We ran r2SCAN meta-GGA on hexagonal ruthenium (No. 194) (under equibiaxial tensile strain in the (10-10) plane, relaxed along the normal) (remark: past the first instability in r2SCAN) and found that its relative volume change at 6% biaxial strain is 8.6 %, its relative volume change at 8% biaxial strain is 11.5 %, its relative volume change at 10% biaxial strain is 14.3 %, its relative volume change at 12% biaxial strain is 17.0 %, its relative volume change at 13% biaxial strain is 18.1 % and its relative volume change at 14% biaxial strain is 19.1 %.

We ran HSE06 hybrid DFT on the Fe_{i} defect in silicon (charge 0, spin 1, about Td symmetry, nucleus: Si with 4 Si at 2.36 Å, 6.09 Å from the atom with the most spin, mean of 24 alike) (remark: the isotropic part lacks core polarization) and found that its isotropic ²⁹Si hyperfine parameter A_iso is 1.06 MHz and its ²⁹Si dipolar hyperfine coupling T (A∥ = a_iso + 2T) is -0.17 MHz.

When the reaction CH3C* → CH3* + C* on N/Ti-terminated TiN(100) is calculated with r²SCAN+rVV10//rev-vdW-DF2 (remark: the same calculation in rev-vdW-DF2 missed its lab check), the activation barrier relative to the adsorbed reactant is 1.65 eV.

We ran HSE06 hybrid DFT on V_{O}-N_{O} in monoclinic IGZO (No. 10) (ordered cation distribution, stable (not metastable) configuration for each charge state) (remark: a charge isn't stable at this strain; not checked against measurements) and found that its ΔE_form (+2% biaxial strain, (001) plane, q = -1, EF at VBM) is 38 meV.

When the surface reaction CH2NC(CH3)NC(ads) + O(ads) → CHNC(CH3)NC(ads) + OH(ads) on Rh(111) is calculated with RPBE//rev-vdW-DF2 (remark: not checked against measurements), the reaction energy for separately adsorbed reactants and products is 0.11 eV.

We ran optB88-vdW//rev-vdW-DF2 on the bond scission of adsorbed CH3N that gives CH3* and N* on molybdenum (110) (remark: the same calculation in rev-vdW-DF2 missed its lab check) and found that its activation barrier relative to the adsorbed reactant is 1.55 eV.

We ran r²SCAN on r²SCAN+rVV10 geometries on one triplet O2 molecule in OSG (SiCOH) with a Si-CH2-Si to Si-O-Si ratio of 1:3 (Si32C16O48H32 cell) (deepest energy well in a single cell, centered 2.62 Å from the closest atom of the undisturbed matrix, with a closest contact of 2.57 Å between O and H) (remark: not checked against measurements; the glass is a bond-switching model; the search can miss sites where the gas takes an electron or reacts) and found that its E_sol (vs. free gas, < 0 if bound) is -0.09 eV.

When the bcc Ta(110) / MnP-type NiSi(010) junction (lower crystal first, 11:3 ratio of surface cells, max. strain 0.8%, 7° between close-packed directions of adjacent crystals) is calculated with r²SCAN + Landauer transport (remark: this method missed its lab check on sharp joins of pure metals; an idealized interface; a lower structure may exist), the RA is 2.14 fΩ m², the average probability that an electron coming from the lower Ta is reflected is 82.4 %, the average reflection probability of electrons arriving from the overlying NiSi is 46.0 % and the Landauer conductance divided by cross-sectional area is 0.3002 ×10¹⁵ S/m².

When the reaction [C5H7O2]* + RuCpEt(CO)2 → [C5H7O2]Ru(C5H5)Et(CO)* + CO (RuCpEt(CO)2 = dicarbonyl(cyclopentadienyl)(ethyl)ruthenium) at a full inhibitor layer of acetylacetone (enol) (bound by Hacac + NH2* → C5H7O2* + NH3; 3.4 per nm²), less one molecule per cell, on NH2/NH-terminated amorphous Si3N4 (4.3 NH2/nm², 4.3 NH/nm²) (surface cell area 1.16 nm², p = 10 Pa) is calculated with transition-state theory on ωB97M-V//r²SCAN+rVV10 (remark: not checked against measurements; an unconfirmed saddle; its edge-sharing tetrahedra may be unusually reactive; one patch of a glass that a learned potential made; the separated products may be too high; the slab has a lower form; with estimated vibrations), the log10(net TOF / s⁻¹) at 150 °C, without competing reactions is -19.7, the log10(net TOF / s⁻¹) at 250 °C, without competing reactions is -16.5 and the log10(net TOF / s⁻¹) at 350 °C, without competing reactions is -14.3.

We ran r²SCAN + Boltzmann transport with a constant mean free path on orthorhombic ScPdSi (No. 62) (r2SCAN-relaxed structure, b < a < c) (remark: not checked against measurements) and found that its three-axis-averaged transverse orbital Δρ/ρ(0) at Bℓ = 100 T nm (ℓ the mean free path) is 1.6 %, its three-axis-averaged transverse orbital Δρ/ρ(0) at Bℓ = 1000 T nm (ℓ the mean free path) is 48 %, its relative resistivity change from orbital motion in a longitudinal magnetic field, averaged over three axes at Bℓ = 100 T nm is 0.85 % and its relative resistivity change from orbital motion in a longitudinal magnetic field, averaged over three axes at Bℓ = 1000 T nm is 22 %.

When the reaction AlH(N(CH3)2)* → Al(N(CH3)2)* + H* on Al-terminated Al3Ta(110) is calculated with r²SCAN+rVV10//rev-vdW-DF2 (remark: this method puts whole depositions too far uphill), the reaction energy for separately adsorbed reactants and products is 0.86 eV.

We ran a collision-limit estimate on PBE0-D3(BJ) on the gas-phase reaction AlHCl2 → AlHCl + Cl (remark: not checked against measurements) and found that its maximum possible log10 k∞ at 200 °C, k∞ in s⁻¹ is -36.0, its maximum possible log10 k∞ at 300 °C, k∞ in s⁻¹ is -26.8 and its maximum possible log10 k∞ at 400 °C, k∞ in s⁻¹ is -20.3.

We ran scalar-relativistic LDA on a single gas-phase pair of neutral Cr and Kr atoms (lowest state found, impact parameter b = 0, vs. Ecm) (remark: not checked against measurements) and found that its distance of closest approach at 1000 eV is 0.562 Å and its distance of closest approach at 3000 eV is 0.3897 Å.

We ran PBEsol ΔSCF on r²SCAN+rVV10 geometries on a C atom (in a molecule with no bond to the surface; bonded to N and 2 C; C-N 1.36 Å, C-C 1.39 to 1.41 Å) of intact adsorbed benzotriazole on amorphous SiO2 with 4.1 OH per nm² (coverage 0.69 per nm²) (remark: not checked against measurements; one small patch, and a learned potential made the glass; the surface is metastable, as it has a lower form) and found that its core-level C 1s binding-energy shift (relative to C bonded to N and 2 C in gaseous benzotriazole, 1.36, 1.39 and 1.41 Å from its heavy neighbours) is -0.29 eV.

When migration of the Li interstitial in bixbyite indium oxide (path: the lowest for long-range travel, charge +1) is calculated with HSE06 hybrid DFT (remark: not checked against measurements), the migration energy is 0.49 eV, the migration volume ΔVm = ∂Em/∂P is -0.8 Å3, the minimum ∂Em/∂ε_biax over orientations, (001) plane, tensile strain positive is 0 meV/%, the biaxial strain sensitivity of the activation energy for migration, (001) plane, tension positive, signed maximum over orientations is 16 meV/%, the lowest (signed) strain coefficient of the migration energy among orientations, under uniaxial tension along [110] is -32 meV/% and the maximum strain derivative of the migration barrier over orientations, uniaxial stress along [110] (tensile strain positive) is 43 meV/%.

We ran r²SCAN-D4//ωB97X-D3(BJ) on the gas-phase dissociative electron attachment e⁻ + AlMe(NHMe) → Al(NHMe) + CH3⁻ (remark: not checked against measurements) and found that its thermochemical threshold at 0 K is 1.93 eV.

We ran harmonic transition-state theory on rev-vdW-DF2 on NH2NH* dissociation into NH2* and NH* on Ir(211) (remark: this method missed its lab check on barriers) and found that its log10 k_fwd (s⁻¹) at 200 °C is 8.4, its log10 k_fwd (s⁻¹) at 300 °C is 9.5, its log10 k_fwd (s⁻¹) at 400 °C is 10.3 and its lg(k_rev/s⁻¹) at 300 °C, site-normalised, unit coverages is -7.9.

We ran one-shot HSE06 on r²SCAN+rVV10 orbitals and geometries on a free-standing (111) film of 5 cation layers cut from polar orthorhombic (Pca21) ZrO2 (polar axis c, with 4 H2O taken up on each face per 46 Å² cell) (remark: not checked against measurements; includes the effect of the field from its faces' net charge) and found that its slab energy in excess of the bulk crystal and free H2O at 0 K, divided by the total area of both surfaces is -0.106 J/m^2 and its energy measured from the monoclinic (P21/c) bulk and a reservoir of free H2O at 0 K is 32.2 meV per cation.

We ran DFT (PBEsol) on interstitial H at the coincidence interface of Al3Sc(111) with Ti(0001) (one solute atom per 0.87 nm², matched at 1:4 surface cells, rotated by 0°, Ti strained by -1.6% and -1.6%) (remark: the same calculation in r2SCAN missed its lab check; an idealized interface, with no sites tried inside the Ti; the conductor would break within itself first) and found that its effect of solute on work of separation, per solute atom, Rice-Wang (positive = cohesion-enhancing, negative = embrittling), Ti-side fracture surface carrying the solute is -0.42 eV.

When the gas-phase dissociative ionization e⁻ + NiCl2(cod) → NiCl(cod) + Cl⁺ + 2 e⁻ (cod: 1,5-cyclooctadiene) is calculated with r²SCAN-D4//ωB97X-D3(BJ) (remark: not checked against measurements; the double hybrid and the other functionals disagree), the thermochemical threshold at 0 K is 15.69 eV.

When an N atom (in C2H7N, which has no bond to the surface; bonded to H and 2 C; donating an H bond to O) of reacted Zr(NMe2)4 (split into C6H18N3Zr (on Hf and O) and C2H7N (with H from the slab, with no bond to the surface)) on hydroxylated (-111) face of monoclinic-phase HfO2 bearing 2.3 terminal and 2.3 bridging OH groups per square nanometer (θ = 0.76 nm⁻²) is calculated with PBEsol ΔSCF on r²SCAN+rVV10 geometries (remark: its lab check passed, but had no case like this; other products may be lower), the N 1s XPS peak position on a binding-energy scale zeroed at the adsorbate-free surface's vacuum level and calibrated with one measured line is 403.84 eV.

When SiClCH2CHCH2* -> SiCH2CHCH2* + Cl* on IrSi(011) with Si termination, in the b < a < c setting is calculated with harmonic transition-state theory on r²SCAN+rVV10//rev-vdW-DF2 (remark: the same calculation in rev-vdW-DF2 missed its lab check on barriers; the saddle has no imaginary mode on a rigid slab), the log10 k_fwd (s⁻¹) at 200 °C is 7.4, the log10 k_fwd (s⁻¹) at 300 °C is 8.3, the log10 k_fwd (s⁻¹) at 400 °C is 8.9 and the lg(k_rev/s⁻¹) at 300 °C, site-normalised, unit coverages is 9.4.

We ran PBEsol on HSE06 geometries on the model's only N atom bonded to two Al, one Ga and one H in the Al0.25Ga0.75N in a stack of Al0.25Ga0.75N with Si3N4 films on its polar faces (remark: atoms' shifts narrowly missed their lab check; one small model of the interface) and found that its initial-state N 1s binding-energy shift (relative to the mean line inside the Al0.25Ga0.75N) is 0.21 eV.

When the aqueous cleavage of the Si-O bond of SiH-O at a corner of the cage Si4O6, whose other corners bear H (a cluster model of hydrogen silsesquioxane) by HF with H3O⁺ (explicit solvation by 3 extra waters, 1 molar etchant in preassociated form, associative channel) is calculated with B3LYP-D4/C-PCM (remark: this method missed its lab check), the free energy difference at 25 °C between the two points that fix the ωB97M-V barrier (upper minus lower) is 38.6 kJ mol⁻¹.